| Formula | System | Theory | Absolute frequency of the imaginary mode [cm^-1] | Hirshfeld fragment charge (first reactant) [e] |
|---|---|---|---|---|
| transition state of the gas-phase ligand exchange Zr(N(CH3)2)4 + SiH2Cl2 → Zr(N(CH3)2)3Cl + SiH2ClN(CH3)2 | singlet pathway, elementary step 2 of 2 | ωB97X-D3(BJ) | 94 | 0.19 |